Calculated properties

[HSE06] trigonal Al4As3Bi (space group #156), neutral vacancy on the As sublattice (site 1 of 3), 32-atom cell (remark: doubtful: the step to a band edge, which was taken from another method's bands, may not hold here): calculated occupied-unoccupied gap = 0.000 eV
[LDA] tetragonal Ga2AlNAs2 (space group #119), substitutional Pb on the Ga site, 1 in 10: calculated occupied-unoccupied gap = 0.000 eV
[LDA] monoclinic SnGeSi (space group #6), neutral Sn-on-Si antisite (next to 2 Ge, 1 Si and 1 Sn), 24-atom cell: calculated occupied-unoccupied gap = 0.000 eV
[HSE06] HfTi3O8 (space group C222), V substituting for Ti (site 1 of 2), 1 in 9: calculated occupied-unoccupied gap = 2.765 eV, net spin magnetisation per cell = 1 μB, largest atomic spin magnetic moment = 0.787 μB
[rev-vdW-DF2] orthorhombic Mg2CdZnO4 (space group #65), substitutional F on the O site (next to 2 Cd, 2 Mg and 2 Zn), under -2% of biaxial strain in the (110) plane, 25% F: calculated occupied-unoccupied gap = 0.000 eV
[PBE] rhombohedral ordered Cd0.75Hg0.25Te (space group #160), substitutional As on the Te site (site 1 of 4), 1 in 16: calculated occupied-unoccupied gap = 0.000 eV
[PBE] InGaPAs (space group R3m): calculated occupied-unoccupied gap = 0.153 eV
[PBE] trigonal indium(III) antimonide (InSb) (space group #156), substitutional Pb on the In site, 1 in 18: calculated occupied-unoccupied gap = 0.000 eV
[PBEsol] HgZnTe2 (space group P3m1), neutral Te-on-Hg antisite, 36-atom cell: calculated occupied-unoccupied gap = 0.031 eV
[PBEsol] hexagonal hafnium monocarbide (HfC) (space group #186), substitutional B on the C site (4-fold site), 1 in 16: calculated occupied-unoccupied gap = 0.000 eV
[PBEsol] triclinic CdIn6As4Sb3 (space group #1), far pair: calculated occupied-unoccupied gap = 0.000 eV
[LAK] chalcopyrite silver aluminium telluride, substitutional Sn on the Al site, 25% Sn: calculated occupied-unoccupied gap = 0.000 eV
[LAK] triclinic Hg3ZnSe2Te2 (space group #1), neutral vacancy on the Hg sublattice (next to 1 Se and 3 Te), 32-atom cell: calculated occupied-unoccupied gap = 0.000 eV
[PBEsol] tetragonal ordered Sn0.5Ge0.25Si0.25 (space group #115), neutral vacancy on the Ge sublattice, under +0.5% of biaxial strain in the (001) plane, 32-atom cell: calculated occupied-unoccupied gap = 0.000 eV
[PBEsol] chalcopyrite MgSnAs2 (space group I-42d), Ga substituting for Mg, 1 in 8: calculated occupied-unoccupied gap = 0.000 eV
[HSE06] tetragonal TiGeO4 (space group #88), neutral vacancy on the Ge sublattice, 24-atom cell: calculated occupied-unoccupied gap = 1.596 eV, net spin magnetisation per cell = 4 μB, largest atomic spin magnetic moment = 0.713 μB
[r²SCAN0] monoclinic Ga5N2As3 (space group #8): calculated occupied-unoccupied gap = 0.000 eV
[HSE06] rhombohedral ordered Ga0.25In0.75As (space group #160): calculated occupied-unoccupied gap = 0.137 eV
[LDA] chalcopyrite copper indium selenide, substitutional Hg on the In site, 1 in 8: calculated occupied-unoccupied gap = 0.000 eV
[PBEsol] trigonal GaAl2P2As (space group #156), neutral Ga-on-As antisite, 24-atom cell: calculated occupied-unoccupied gap = 0.000 eV
[LDA] trigonal Ga2AlAs2Sb (space group #156), neutral Al interstitial, 24-atom cell: calculated occupied-unoccupied gap = 0.000 eV
[PBE+D3] trigonal In8N5P3 (space group #156), substitutional S on the P site (site 3 of 3), 11.1% S: calculated occupied-unoccupied gap = 0.000 eV
[AM05+U] marcasite-type ruthenium diarsenide, substitutional Mn on the Ru site, 1 in 8: calculated occupied-unoccupied gap = 0.000 eV
[PBE+D3(BJ)] trigonal WSSe (space group #156), substitutional As on the S site (site 1 of 4), 1 in 16: calculated occupied-unoccupied gap = 0.000 eV